Calculated properties

According to EV93, a neutral O interstitial in Ti9ZnIn2 [P4/mmm] (24-atom cell) has a density of states within about 0.4 eV of the Fermi energy of 1.142 states/eV per atom.

At the SCAN+rVV10 level, wurtsalt ZnZrN₂(112̄0) surface (slab thickness = 9.8 Å) (remark: doubtful: it includes the strain energy of another functional's geometry) shows a surface energy σ of 1.78 J/m^2.

According to r2SCAN, the (0001) surface plane of chrome carbide (Cr₃C₂) [No. 167] (slab thickness = 4.5 Å) (remark: doubtful) has a density of states within about 0.2 eV of the Fermi energy of 0.704 states/eV per atom, a spin polarization near the Fermi level of -3.87 % and a maximum local spin moment of 0.881 μB.

At the OFR2 level, a neutral vacant yttrium site (site 1 of 2) in Y₈Si₅As [No. 82] (supercell of 28 atoms) shows a density of states within about 0.4 eV of the Fermi energy of 0.374 states/eV per atom.

At the r2SCAN level, a neutral Sc vacancy in Sc2Au2Zn3 [C2/m] (28-atom cell) shows a density of states within about 0.4 eV of the Fermi energy of 0.520 states/eV per atom.

According to HSE06, ordered Mg₀.₄Cd₀.₆S(112̄0) surface [No. 166] (slab thickness = 5.6 Å) has an EA of 4.74 eV.

According to rev-vdW-DF2, cobalt-site manganese in Co₃Si [No. 194] (sublattice concentration 1/18) has a density of states within about 0.4 eV of the Fermi energy of 1.248 states/eV per atom, a spin polarization near the Fermi level of 0.25 %, a total spin moment per cell of 2.623 μB and a maximum local spin moment of 1.987 μB.

According to HSE06+D3, Hf₃S₅Se [No. 8] has an avg. distance from Hf to its 6 NNs of 2.554 Å.

According to r2SCAN, aluminum-site germanium (site 2 of 2) in defect chalcopyrite cadmium thioaluminate [No. 82] (sublattice concentration 1/10) has a unit-cell edge length a of 5.614 Å, a c-axis length of 10.20 Å, an average nearest-neighbor distance at the 4-coordinate dopant site of 2.405 Å and a lattice volume change on a per-atom basis of 1.103 %.

According to r²SCAN+D3(BJ)-ATM, selenium-site sulfur (site 2 of 2) in ordered Ba₂SeI₀.₅Br₀.₅ [No. 10] (sublattice concentration 1/8) has a substitution energy of -0.25 eV.

At the HSE06 level, ordered In₀.₅Ga₀.₅S [No. 140] shows a calculated band gap of 0.49 eV.

At the HSE06 level, a neutral Sn-on-Mg antisite (8-fold site) in Mg6CoSn2 [P-62m] (27-atom cell, from the pure elements) (remark: doubtful: it includes the strain energy of another functional's geometry) shows a defect formation energy of -1.50 eV.

At the r²SCAN+D3(BJ) level, a neutral H interstitial in Sc6Cu2O [P21/c] (36-atom cell, from the pure elements) shows a defect formation energy of -0.67 eV.

According to PBEsol, the (001) surface of Ta2Mn [I4/mmm] (19.3 Å film) has a surface energy σ of 3.36 J/m^2.

At the PET-OMat-S (machine-learned potential) level, TiNbCu [No. 129] shows a GH of 35.23 GPa, a Hill Young's modulus EH of 97.26 GPa, a C11 of 177.3 GPa, a C12 of 123.7 GPa, a C13 of 100.3 GPa and a C33 of 215.0 GPa.

According to HSE06, the (10-10) surface of Hf3Pt2NiAl3 [P-62m] (12.2 Å film) (remark: doubtful: it includes the strain energy of another functional's geometry) has a surface energy σ of 2.26 J/m^2.

At the r2SCAN level, neutral antisite cesium on the strontium sublattice in Cs₂SrMgBi₂ [No. 115] (supercell of 24 atoms) shows a total spin moment per cell of 1 μB and a maximum local spin moment of 0.151 μB.

According to r2SCAN, a neutral vacant cadmium site (site 1 of 2) in cadmium oxide (CdO) [No. 186] (supercell of 32 atoms) has a mean outward relaxation of the nearest neighbours around the defect of 0.312 Å and a greatest distance moved by any host atom of 0.780 Å.

According to BEEF-vdW, SrPdCuGe₂(100) surface [No. 119] (slab thickness = 6.5 Å) (remark: doubtful: it includes the strain energy of another functional's geometry) has a surface energy σ of 0.92 J/m^2.

At the PBEsol level, Sr₄BiTe₂Br [No. 139] shows a C13 of 9.74 GPa, a C33 of 63.97 GPa, a C44 of 12.90 GPa, a Poisson's ratio from the Hill-averaged bulk and shear moduli of 0.246, a polycrystalline P-wave velocity of 3.318 km/s and a transverse sound velocity vt of the polycrystalline aggregate of 1.926 km/s.

According to r2SCAN, HgCd₂(001) surface [No. 139] (slab thickness = 17.3 Å) has a surface energy σ of 0.81 J/m^2.

According to r2SCAN, molybdenum-site ruthenium in molybdenum monoboride (MoB) [No. 15] (sublattice concentration 1/14) has a unit-cell edge length a of 3.137 Å, a b of 8.506 Å, a c-axis length of 3.077 Å, an average nearest-neighbor distance at the 7-coordinate dopant site of 2.330 Å and a lattice volume change on a per-atom basis of -0.342 %.

At the r²SCAN+rVV10 level, lithium-site palladium in RbLiCdS₂ [No. 119] (sublattice concentration 1/5) shows a total spin moment per cell of 1 μB.

According to r2SCAN, ordered AlP₀.₂Sb₀.₈(100) surface [No. 82] (slab thickness = 4.7 Å) has a WF of 4.28 eV.